First-principles data

formula & case & method & theoretical VBM–CBM gap [eV] \\
\hline
ScCuO2 & (11-20) film, approximately 10 Å thick, with In on the outermost Sc sites & HSE06 hybrid DFT & 2.0 \\